| Crystal | Symmetry | Case | Method | Remark | Result |
|---|---|---|---|---|---|
| O1 Zn1 | - | Li–vacancy defect pair (Li_{Zn}–V_{Zn}), charge -1, spin 1, about C1 symmetry, nucleus: Zn with 4 O at 1.95 to 1.97 Å, 1.97 Å from the atom with the most spin, the lower in isotropic coupling's size of 2 such | PBEsol on HSE06 geometries | - | quadrupole coupling eQVzz/h of ⁶⁷Zn 3.62 MHz; net spin on the atom (in its Voronoi cell) 0.021 electrons |
| α-Al2O3 | R-3c | C on O's site next to Zn on Al's site, charge +2, spin 1/2, about C1 symmetry, nucleus: Zn with 3 O at 1.85 to 2.13 Å and 1 C at 2.11 Å, part of the defect, 2.11 Å from the atom with the most spin | PBEsol on HSE06 geometries | - | quadrupole coupling eQVzz/h of ⁶⁷Zn -28.1 MHz; net spin on the atom (in its Voronoi cell) 0.052 electrons |
| Ga1 In1 O4 Zn1 | P2/m | Zn–vacancy defect pair (Zn_{Ga}–V_{O}), Ga and Zn ordered in rows, charge 0, spin 1/2, on the O site with 2 Ga and 2 Zn at a mean 1.99 Å, about Cs symmetry, nucleus: Zn with 4 O at 1.97 to 2.12 Å, part of the defect, 3.35 Å from the atom with the most spin | HSE06 hybrid DFT | this charge is never the stable one | quadrupole coupling eQVzz/h of ⁶⁷Zn 37.3 MHz; field-gradient asymmetry η 0.08; net spin on the atom (in its Voronoi cell) 0.121 electrons; net s spin on the atom (in its PAW sphere) 0.014 electrons; net p spin on the atom (in its PAW sphere) 0.016 electrons; net d spin on the atom (in its PAW sphere) 0.007 electrons |